Formula & System & Functional & Remark & E$_{a}$,app (from the gas-phase reactant) [eV] \\
\hline
reaction Ru(Me-amd)2(CO)2* → Ru(Me-amd)2(CO)* + CO* on Ru(10-15) precovered with 1.8 Me-amd per nm² & 1.69 nm² cell, Me-amd: N,N'-dimethylacetamidinate & r2SCAN+rVV10//rev-vdW-DF2 & the same calculation in rev-vdW-DF2 missed its lab check on clean surfaces' barriers; any barrier to entering the layer is left out & -4.20 \\
Mo(acac)3* → Mo(acac)2* + acac* on O-precovered Mo(110) (9.1 O/nm²) & 1.75 nm² cell, acac: acetylacetonate & RPBE//rev-vdW-DF2 & a lower path may have been missed & 0.67 \\